the gas-phase dissociation AlCl2(OMe) → AlCl2 + OCH3
functional: B2GP-PLYP-D3(BJ)//ωB97X-D3(BJ)
remark: not checked against measurements
0 K bond dissociation energy: 4.85 eV